At the HSE06 level, the (001) face of strontium zinc oxide (Sr2ZnO3) [#15] (film thickness 17.7 Å) shows an ionization energy of 5.38 eV.
According to HSE06, the (110) face of magnesium cadmium oxide (MgCd4O5) [#139] (film thickness 4.6 Å) has an ionization energy of 5.26 eV.
At the HSE06 level, the (100) face of AlSbTe3 [#2] (film thickness 8.1 Å) shows an ionization energy of 5.72 eV.
According to HSE12, the (010) surface of SrHN [Pnma] (7.8 Å film) has an ionization energy of 3.78 eV.
At the r2SCAN level, the (010) face of HOSeY [#11] (film thickness 5.9 Å) shows an ionization energy of 4.94 eV.
At the GAM level, the (100) face of Cl2CsCu2I [#11] (film thickness 14.1 Å) shows an ionization energy of 4.52 eV.
According to r2SCAN, the (11-20) surface of KZnSb [P-6m2] (11.2 Å film) has an ionization energy of 3.77 eV.
According to HSE06, a sheet of InNbO3 [R-3] (2 layers) has an ionization energy of 4.43 eV.
According to r2SCAN, the (110) face of francium rubidium manganese fluoride (FrRbMnF6) [#216] (film thickness 12.5 Å) has an ionization energy of 7.64 eV.
At the TM level, a sheet of alpha-zirconium nitride chloride [#59] (1-layer slab) shows an ionization energy of 6.51 eV.
At the r²SCAN+rVV10 level, the (010) face of CaFHO [#31] (film thickness 11.1 Å) shows an ionization energy of 6.99 eV.
According to r²SCAN+rVV10, the (11-20) face of magnesium lutetium titanium oxide (MgLu2TiO6) [#148] (film thickness 8.1 Å) has an ionization energy of 6.41 eV.
According to optPBE-vdW, a (110) film of WTiO4 (about 7 Å thick ({100} on the underlying tetragonal axes), with Se for the outermost O) has an ionization energy of 5.40 eV.
At the LDA level, a sheet of InSSbTe2 [#6] (1-layer slab) (remark: doubtful) shows an ionization energy of 5.54 eV.
At the rev-vdW-DF2 level, a sheet of In2TeSe [P-3m1] (1 layer) (remark: doubtful) shows an ionization energy of 5.51 eV.
According to PBEsol, the (10-10) surface of Pb2CdSe2Te [P-3m1] (11.1 Å film) has an ionization energy of 4.92 eV.
According to optB88-vdW, a sheet of SnPt2S2Se4 [C2/m] (1 layer) has an ionization energy of 6.10 eV.
According to rVV10, a sheet of BiSbTe3 [#31] (2-layer slab) has an ionization energy of 4.99 eV.
At the PBEsol level, a (11-20) film of InAl2NAs2 (about 8 Å thick (on the ordered crystal's own axes), with P for the outermost As) shows an ionization energy of 5.39 eV.
At the WC level, the (100) face of BiCaClS2 [#12] (film thickness 6.6 Å) shows an ionization energy of 5.25 eV.
According to HSE12+SOC, the (11-20) face of niobium vanadium nitride (Nb3VN4) [#156] (film thickness 4.7 Å) (remark: doubtful) has an ionization energy of 3.76 eV.
According to r²SCAN+D3(BJ), a sheet of S7Se3Sn3Zr2 [#8] (1-layer slab) has an ionization energy of 6.56 eV.
At the optB88-vdW level, the (11-20) face of Pb4SeSnTe4 [#166] (film thickness 4.5 Å) shows an ionization energy of 4.74 eV.
According to HSE06, the (010) face of Cd4S3Se [#12] (film thickness 3.9 Å) has an ionization energy of 5.91 eV.
According to HISS+SOC, the (11-20) surface of CdGaSbSe [R3m] (19.4 Å film) has an ionization energy of 5.33 eV.
According to HSE06, the (100) face of S2SeTe2Zn5 [#119] (film thickness 8.1 Å) has an ionization energy of 5.68 eV.
At the SCAN+rVV10 level, the (001) face of GeN2Sr [#14] (film thickness 13.1 Å) shows an ionization energy of 3.39 eV.
At the SG4 level, the (100) face of mercury zinc telluride (HgZn4Te5) [#44] (film thickness 8.7 Å) shows an ionization energy of 5.05 eV.
According to vdW-DF-C09, the (100) surface of Cs2NiBr5 [I4mm] (15.0 Å film) has an ionization energy of 5.61 eV.
At the WC level, the (100) face of Ge2Si3Sn [#119] (film thickness: 8.0 Å, termination: H) shows an ionization energy of 4.29 eV.
At the HSEsol level, a sheet of H2S2Sr [#164] (4-layer slab) shows an ionization energy of 5.90 eV.
At the PBEsol level, the (010) surface of AgGaSTe [Cc] (8.4 Å film) shows an ionization energy of 5.36 eV.